| crystal | system | functional | remark | shortest adsorbate–surface C–Ru distance [Å] | shortest adsorbate–surface Al–Ru distance [Å] | shortest adsorbate–surface H–Ru distance [Å] | largest-magnitude change in Al-H bond length on adsorption (signed) [Å] | largest-magnitude change in Al-C bond length on adsorption (signed) [Å] | largest-magnitude change in C-H bond length on adsorption (signed) [Å] |
|---|---|---|---|---|---|---|---|---|---|
| AlHMe2 adsorbed on bare Ru(0001) | molecularly adsorbed at 0.99 per nm² | r²SCAN+rVV10 | at best metastable, as a reacted form is lower in r2SCAN+rVV10 | 2.59 | 2.47 | 1.71 | 0.236 | 0.044 | 0.019 |